Computed values

At the SevenNet-l3i5 (machine-learned potential) level, PdCoNi6 (space group #123) shows a volume of 11.4 Å³/atom.
According to PBE, defect chalcopyrite ZnIn2Se4 has a lattice constant a of 5.812 Å, a lattice constant c of 11.77 Å, a density of 5.102 g/cm³ and a mean distance to the nearest neighbour of 2.543 Å. When ZnIn2Se4 (I-4) is measured, a = 5.711, c = 11.42 Å (defect chalcopyrite, 298 K) and the density is 5.44 g/cm³ (defect chalcopyrite).
At the PBEsol level, PVO4 (space group #65) (remark: not the ground state) shows a formation energy of -2.10 eV/atom.
According to rev-vdW-DF2, Sn8SSe7 (space group #8) has a formation energy of -0.49 eV/atom.
According to PET-OMat-S (machine-learned potential), Rh5Ni (space group #187) has a bulk modulus of 228 GPa.
According to PBEsol, Li2SbNbO6 (space group #148) has a hole mass (harmonic mean over directions) of 2.173 m_e.
At the PBEsol level, MgFe2O4 (space group #141) (-2.4% strain along [100], no Poisson relaxation) shows a net magnetic moment of 0.01 μB/atom. Experimentally, unstrained MgFe2O4 (spinel, Fd-3m) has a saturation moment per atom of 0.157 μB.
According to r²SCAN+D3(BJ), SiBr3 (space group #12) has a calculated band gap of 4.53 eV.
At the HSE06@PBE level, YInAlGaO6 (space group #146) shows a calculated smallest direct gap of 4.562 eV.
According to GFN1-xTB (tight binding), Ge3Si11 (space group #44) (+3% strain along [100], no Poisson relaxation) (remark: doubtful: the gap is so narrow that the bands may be inverted) has a mean electron effective mass of 0.38 m_e.
At the PBE level, MgY4ScOs2 (space group #166) shows a formation energy of -0.04 eV/atom.
At the PBEsol level, Sr2ZrPbO6 (space group #123) shows a volume of 14.5 Å³/atom.
According to rev-vdW-DF2, tetragonal BiFeO3 (remark: not the ground state) has a formation energy of -1.32 eV/atom.
At the rev-vdW-DF2 level, WZrSeTe3 (space group #156) shows a volume of 26.5 Å³/atom.
At the MACE-MPA-0 (machine-learned potential) level, TiHf2TaSi4 (space group #47) shows a lowest optical phonon at the zone centre (negative if imaginary) of -70.75 cm⁻¹.
According to HSE06@PBE, La2SSe2 (space group P-6m2) (-1.5% biaxial strain in the (10-10) plane) has a calculated smallest direct gap of 2.598 eV.